- Mn$_{4}$Co$_{8}$ZnIn$_{3}$ (Pm-3m): vdW-DF2 net magnetization 0.99 μB per atom